Task: estimate the r2SCAN+rVV10 result for orthorhombic Mo3WTe8 (Imm2) (-1% (010) biaxial strain).
Answer: directional harmonic mean hole mass ⟨1/mh*⟩⁻¹ 0.649 m0, strain energy per atom 2.682 meV/atom and average of the two in-plane principal stresses (tension taken as positive) -1.604 GPa

Task: estimate the PBE+D3(BJ) result for tetragonal HgClI (P-4m2) (shear strain of +1.5% between the [100] and [001] directions) (remark: doubtful).
Answer: directional harmonic mean hole mass ⟨1/mh*⟩⁻¹ 0.548 m0